RbSbBrF3 [P-1] by DFT (r2SCAN) => theoretical band gap 4.2 eV